* triclinic As1 Ga4 In3 Sb6 [#1], neutral Ga-on-In antisite (Ga_In) (site 3 of 3), 28-atom supercell, referenced to the pure elements: DFT-PBEsol formation energy -0.14 eV
* tetragonal Co2 Pr1 Si2 [#139], neutral missing Co atom (v_Co), 25-atom supercell, referenced to the pure elements: DFT-PBEsol formation energy 1.69 eV
* monoclinic Au1 Pd8 Sr3 [#12], neutral missing Sr atom (v_Sr) (20-fold site), 36-atom supercell, referenced to the pure elements: DFT-PBEsol formation energy 4.20 eV
* Sc6Ga2O [Fm-3m], neutral Sc-on-Ga antisite, 36-atom cell, from the pure elements: hybrid DFT (HSE06) (remark: doubtful: it includes the strain energy of another functional's geometry) formation energy 2.03 eV
* trigonal Al2 B1 Ga1 P4 [#156], neutral Ga-on-P antisite (Ga_P) (next to 1 B), 32-atom supercell, referenced to the pure elements: hybrid DFT (HSE06) (remark: doubtful: it includes the strain energy of another functional's geometry) formation energy 2.65 eV
* tetragonal ordered Mg0.125Cd0.75Zn0.125S [#111], neutral missing S atom (v_S) (next to 3 Cd and 1 Mg), 32-atom supercell, referenced to the pure elements: hybrid DFT (HSE06) (remark: doubtful: it includes the strain energy of another functional's geometry) formation energy 3.05 eV
* tetragonal B4 Co4 Mg1 Sc1 [#123], neutral missing B atom (v_B) (site 1 of 2), 40-atom supercell, referenced to the pure elements: PET-OMat-S (machine-learned potential) formation energy 1.92 eV
* monoclinic ordered W0.75Mo0.25S0.25Se1.75 [#6], neutral missing Se atom (v_Se) (site 3 of 7), 24-atom supercell, referenced to the pure elements: MS-B86bl (remark: doubtful: it includes the strain energy of another functional's geometry) formation energy 2.78 eV
* hexagonal N3 Nb1 Ta2 [#194], neutral missing N atom (v_N) (next to 6 Ta), 48-atom supercell, referenced to the pure elements: hybrid DFT (HSE06) (remark: doubtful: it includes the strain energy of another functional's geometry) formation energy 3.38 eV
* tetragonal Al1 Ta2 W1 [#123], neutral Ta-on-W antisite (Ta_W), 32-atom supercell, referenced to the pure elements: hybrid DFT (HSE06) (remark: doubtful: it includes the strain energy of another functional's geometry) formation energy 0.00 eV
* orthorhombic Ir2 Ni1 [#62], neutral missing Ir atom (v_Ir) (site 1 of 2), 24-atom simulation cell, Ir-rich chemical potentials: DFT-PBEsol formation energy 1.73 eV
* trigonal C2 In3 La9 [#164], neutral N interstitial (N_i), 28-atom supercell, referenced to the pure elements: r²SCAN+SOC formation energy -3.43 eV
* monoclinic Al2 Ga3 In2 N7 [#8], neutral missing N atom (v_N) (next to 3 Ga and 1 In), 42-atom supercell, referenced to the pure elements: hybrid DFT (HSE06) (remark: doubtful: it includes the strain energy of another functional's geometry) formation energy 3.36 eV
* tetragonal Ga4 Pt1 Sr2 Zn3 [#115], neutral missing Zn atom (v_Zn) (4-fold site), 30-atom supercell, referenced to the pure elements: r²SCAN+SOC (remark: doubtful: it includes the strain energy of another functional's geometry) formation energy 0.66 eV
* tetragonal Mo1 Ni1 P2 Sr1 [#119], neutral missing Ni atom (v_Ni), 25-atom supercell, referenced to the pure elements: hybrid DFT (HSE06) (remark: doubtful: it includes the strain energy of another functional's geometry) formation energy 1.89 eV
* Y8PtSe3S4 [R-3m], neutral Y vacancy (next to 3 S and 3 Se), 64-atom cell, from the pure elements: rMS-RPBEl (remark: doubtful: it includes the strain energy of another functional's geometry) formation energy 0.90 eV